First-principles data

When monoclinic Cs$_{2}$Ca$_{2}$Si$_{3}$O$_{9}$ [Pc, No. 7] is calculated with r2SCAN, the hole eff. mass (5° from a) is 12 m_0 and the b-axis hole effective mass is 29 m_0.
We ran r2SCAN on tetragonal MgIr$_{5}$Al$_{4}$ [P4/mmm, No. 123] and found that its ratio of absorption cross-section to particle volume for a small sphere suspended in water at wavelengths of 400 to 700 nm is 17 μm²/μm³ and its ratio of absorption cross-section to particle volume for a small sphere suspended in water at wavelengths of 700 to 1350 nm is 7.6 μm²/μm³.